Computed values

compound; space group; theory; result
Al₃Ga₄MgSr₂; P4̄m2; DFT (r2SCAN); "Ga 4s orbital occupancy per atom 1.2; gallium 4s band centre (filled states only, Fermi level at zero) -6.47 eV; Ga 4p orbital occupancy per atom 2.6; gallium 4p band centre (filled states only, Fermi level at zero) -2.60 eV; Al 3p orbital occupancy per atom 2.3; aluminum 3p band centre (filled states only, Fermi level at zero) -3.25 eV"
Ti8FeGa2; Immm; DFT (r2SCAN); "mean Bader effective charge Q_B of Ti 0.75 e; mean Bader effective charge Q_B of Fe -2.36 e; mean Bader effective charge Q_B of Ga -1.82 e"
CSeTa₂Te; P3m1; hybrid DFT (HSE06); calculated band-gap energy (incl. SOC) 0.00 eV
AsCd₂P₃Si₂; C2; DFT (r2SCAN); "dE_g/dP -29.5 meV/GPa; calculated dE_g/d ln V 2.34 eV; calculated slope of the minimum direct gap vs. ln(V/V_0) 2.34 eV; hydrostatic bulk modulus 79.1 GPa"
HfMgZr₂; R3m; DFT (r2SCAN); "mean Bader effective charge Q_B of Mg 0.99 e; mean Bader effective charge Q_B of Hf 0.15 e; mean Bader effective charge Q_B of Zr -0.55 e"
BiHgInS₄; Imma; hybrid DFT (HSE06); "calculated E_g (direct) 1.69 eV; calculated band-gap energy (incl. SOC) 0.97 eV; calculated SOC-corrected minimum direct gap 1.66 eV"
BaCuGa₂Ir; P4/mmm; DFT (r2SCAN); "Ba 5p orbital occupancy per atom 5.9; barium 5p band centre (filled states only, Fermi level at zero) -14.19 eV; Ir 5d orbital occupancy per atom 8.1; iridium 5d band centre (filled states only, Fermi level at zero) -3.38 eV; Cu 3d orbital occupancy per atom 9.8; copper 3d band centre (filled states only, Fermi level at zero) -2.19 eV"
alpha-calcium metasilicate; C2/c; DFT (r2SCAN); splitting of the top two valence bands 0.00 eV
C4H5BrN2S; Pca21; r2SCAN+rVV10; electron effective mass 24.00 m_e
CoIrNbZn; F4̄3m; DFT (r2SCAN); calculated bandgap energy 0.00 eV
MoNaO₅Si; C2/c; hybrid DFT (HSE06); largest absolute integrated magnetization in any Mo atomic sphere 0.53 Bohr magnetons
Y2Cu2Ga3; C2/m; DFT (r2SCAN); "ω_p 3.69 eV; root-mean-square Fermi velocity 4.93 ×10⁵ m/s; resistivity–mean free path product (ρλ) 19.4 ×10⁻¹⁶ Ω m²; smallest principal plasma frequency 3.16 eV; plasma frequency along the direction where it is highest 4.18 eV; figure of merit ρλ along the optimal transport axis 15.6 ×10⁻¹⁶ Ω m²"
PdZn₂; C2/c; DFT (r2SCAN); "avg. Bader vol. (Pd) 17.4 Å³; avg. Bader vol. (Zn) 12.3 Å³"
CdSiSr; P6₃/mmc; DFT (r2SCAN); "electric field gradient (EFG) V_zz at silicon nuclei -1.23 ×10²¹ V/m²; Si-site field-gradient asymmetry parameter 0.00"
Ca4IrAu; C2/c; DFT (r2SCAN); "shear elastic modulus 12.4 GPa; tensile modulus 33.5 GPa; Poisson's ratio ν 0.35; crystal density 5.42 g/cm3; hydrostatic bulk modulus 36.8 GPa; elastic anisotropy (universal index) 5.5"
Aurivillius-phase barium bismuth tantalate; I4/mmm; r2SCAN shifted to the HSE06 gap; "real part of the refractive index at 589 nm with the electric field perpendicular to c 2.35; index of refraction for c-polarized light (589 nm) 2.30"
Pr2CoPtO6; P21/c; r2SCAN+U shifted to the HSE06 gap; "refractive index n (λ → ∞) 2.33; high-frequency dielectric constant 5.41; index of refraction at 589 nm 2.42; static electronic birefringence 0.035; Δn at 589 nm 0.041; constringence 17"
CrCuRh₂; P4/mmm; DFT (r2SCAN); "distance between the nearest chromium and rhodium atoms 2.61 Å; distance between the nearest rhodium and copper atoms 2.63 Å"
Na₂NpO₃; C2/m; r2SCAN shifted to the HSE06 gap; "refractive index n (λ → ∞) 1.85; high-frequency dielectric constant 3.42; index of refraction at 589 nm 1.89; static electronic birefringence 0.145; Δn at 589 nm 0.179; constringence 22"
BiInS; Pnma; r2SCAN+rVV10; "conduction-band density-of-states effective mass 0.23 m_e; effective density of states in the conduction band at 300 K 2.8e+18 per cm³; energy difference between the first and second conduction bands 0.71 eV; valence-band hole effective mass 0.34 m_e; effective hole mass for density of states calculations 1.5 m_e; hole effective density of states (Nv) at 300 K 4.8e+19 per cm³"
CaMgNiF6; P-31c; r2SCAN+U; "electric field gradient (EFG) V_zz at calcium nuclei -0.69 ×10²¹ V/m²; Ca-site field-gradient asymmetry parameter 0.00; magnitude of the Ca quadrupole coupling constant 0.684 MHz; position of the highest-frequency peak in the calcium NQR spectrum 0.147 MHz; electric field gradient (EFG) V_zz at magnesium nuclei 0.35 ×10²¹ V/m²; Mg-site field-gradient asymmetry parameter 0.00"
InTi₃; I4/mmm; DFT (r2SCAN); "imaginary part of the interband dielectric function at 0.5 eV 47; imaginary part of the interband dielectric function at 0.75 eV 36; imaginary part of the interband dielectric function at 1 eV 35; imaginary part of the interband dielectric function at 1.25 eV 32; imaginary part of the interband dielectric function at 1.5 eV 29; imaginary part of the interband dielectric function at 2 eV 24"
AgPt₂Sr₄; R3̄m; DFT (r2SCAN); "λ_dip (reflectance) 450 nm; reflectivity at the dip wavelength 36 %"
In₁₂ScY₃; P4/mmm; DFT (r2SCAN); "bare conduction-electron plasma energy E_p 5.93 eV; smallest principal Drude plasma energy ħω_p 5.85 eV; first (lowest) plasmon energy 12.17 eV; LSPR quality factor −ε′/ε″ (λ = 633 nm) 0.58; solar absorptance at zero transmittance 29 %; daylight transmission at 10 nm thickness 17 %"